At the r2SCAN+rVV10 level, SnP2S6 (R3) shows a shear modulus μ of 17.1 GPa, an elastic modulus of 41.8 GPa, a Poisson ratio (ν) of 0.22, a volumetric mass density of 3.04 g/cc, a B of 21.1 GPa and a universal anisotropy index A^U of 3.8. At the r2SCAN level, PdCu2Ag (Cmmm) shows a shear modulus μ of 46.2 GPa, an elastic modulus of 126 GPa, a Poisson ratio (ν) of 0.36, a volumetric mass density of 10.3 g/cc, a B of 151 GPa and a universal anisotropy index A^U of 4.0.